GaTlZnO4 (R3m, no. 160), +1% strain applied along the [11-20] axis; PBE; strain averaged over the two transverse directions -0.355 %
Al2CS (R-3m, no. 166), -1% strain applied along the [1-100] axis; PBE; strain averaged over the two transverse directions 0.146 %
ZnHg2S2Se (P3m1, no. 156), -2% strain applied along the [1-100] axis; PBE; strain averaged over the two transverse directions 0.676 %
WNbTe4 (P-6m2, no. 187), +3.6% strain applied along the [1-100] axis; rev-vdW-DF2; strain averaged over the two transverse directions -0.855 %
MoSSe (P6_3mc, no. 186), +1.6% strain applied along the [1-100] axis; PBE+D3(BJ); strain averaged over the two transverse directions -0.287 %
HfNb3O8 (Cmmm), +0.8% uniaxial strain along [100]; PBEsol; strain averaged over the two transverse directions -0.193 %
Pb2TiSnO6 (P4mm), +0.5% uniaxial strain along [001]; PBEsol; strain averaged over the two transverse directions -0.150 %
O3-CrNaO2, -2% strain applied along the [1-100] axis; PBEsol (remark: not the ground state); strain averaged over the two transverse directions 0.483 %
GeSiCSn (P3m1), +3.6% uniaxial strain along [0001]; PBEsol; strain averaged over the two transverse directions -0.455 %
ZnSiN2 (R3m, no. 160), -2.25% strain applied along the [11-20] axis; PBEsol; strain averaged over the two transverse directions 0.597 %
MgCdTe2 (P4/mmm), -1% uniaxial strain along [001]; LDA; strain averaged over the two transverse directions 0.256 %
Sc2PbB2O7 (R32, no. 155), +1% strain applied along the [0001] axis; r²SCAN; strain averaged over the two transverse directions -0.353 %
rutile GeO2 (P42/mnm), -0.75% uniaxial strain along [110]; PBE; strain averaged over the two transverse directions 0.071 %
SnCs2GeI6 (P4/m, no. 83), -1% strain applied along the [001] axis; PBE; strain averaged over the two transverse directions 0.277 %
V3S4Se2 (P-3m1, no. 164), +1% strain applied along the [11-20] axis; PBE+D3(BJ); strain averaged over the two transverse directions -0.197 %
θ-Ga2Cu, +1.5% strain applied along the [110] axis; PBE; strain averaged over the two transverse directions -0.297 %